orthorhombic LaBiAl2O6 (Cmc2_1), (130) face / DFT-r2SCAN / surface energy 1.4 J m⁻²
trigonal YZrRe2Os2 (P3m1) / DFT-r2SCAN / magnetic moment per atom 0.0 μB per atom
rhombohedral Ac2AgPO2 (R3m) / DFT-r2SCAN / ΔH_f -2.4 eV per atom
LiSbSe2 (Fd-3m), (211) surface / r²SCAN+rVV10 / surface energy 0.5 J m⁻²
Li6Mg5Sb4O16F4 (I-4) / DFT-r2SCAN / ΔH_f -2.3 eV per atom
tetragonal Ca4ScSn3 (I4/mcm) / DFT-r2SCAN / magnetic moment per atom 0.0 μB per atom
cubic Ba2YTcO6 (Fm-3m) / DFT-r2SCAN / ΔH_f -2.9 eV per atom
trigonal TiSeS (P-3m1) / r²SCAN+D4 / magnetic moment per atom 0.0 μB per atom
tetragonal UCoGa5 (P4/mmm), (001) face, alt. termination / DFT-r2SCAN / E_vac − E_F 4.3 eV
monoclinic Cs2Ba4Ag2Au21 (C2/m) / r²SCAN+rVV10 / cell volume per atom 24 Å³/atom
As2SeS2 (C2/m), (201) surface / r²SCAN+rVV10 / surface energy 0.2 J m⁻²
orthorhombic Ta9Zn (Cmmm) / DFT-r2SCAN / density ρ 15.92 g/cm³ / cohesive energy (E_coh) 7.29 eV per atom / density of states at the Fermi energy 0.986 per eV per atom
wurtzite boron arsenide / r²SCANh / calculated E_gap 1.8 eV; vs experimental value: BAs (zincblende, F-43m): band gap 1.82 eV
YAg4Sc3S8 (P3m1), (01-11) surface / DFT-r2SCAN / surface energy 0.5 J m⁻²
KAuIn2SeS3 (P3m1), (11-20) surface / r²SCAN+rVV10 / surface energy 0.5 J m⁻²
hexagonal Tl2Sc7N6 (P6_3/mmc) / r²SCAN+rVV10 / cell volume per atom 14 Å³/atom
hexagonal ZnAl (P6_3/mmc) / r²SCAN+rVV10 / density ρ 5.09 g/cm³ / ΔE vs. competing phases 35 meV per atom / cohesive energy (E_coh) 2.68 eV per atom / density of states at the Fermi energy 0.26 per eV per atom
monoclinic ordered In0.5Al0.5P (Cm) / DFT-r2SCAN / rigidity modulus 41 GPa / Young's modulus (Y) 105 GPa
tetragonal Ta2W6CoAl (P4/mmm) / DFT-r2SCAN / cell volume per atom 16 Å³/atom
NiPa2O6 (P321) / r²SCAN+U / B_0 125 GPa
Ti2PbO (Cmcm) / DFT-r2SCAN / cell volume per atom 17 Å³/atom
monoclinic La2SiO5 (lanthanum oxyorthosilicate) (P2_1/c), (011) face / DFT-r2SCAN / surface energy 0.9 J m⁻²
tetragonal LiCu3 (I4/mmm), (112) face / DFT-r2SCAN / surface energy 1.2 J m⁻²
monoclinic LiCuGa2O4 (Pc) / DFT-HSE06 / cell volume per atom 11 Å³/atom